Crystal, Symmetry, Case, Theory, Remark, Result
Al2In2GaP3As2, Pm, -, DFT (PBE), -, harmonic average of the effective mass of holes over crystal directions 0.228 mₑ
TiSTe, "P3m1, #156", "two-dimensional structure, 1 ML", PBE+D3(BJ), doubtful, vacuum work function 4.60 eV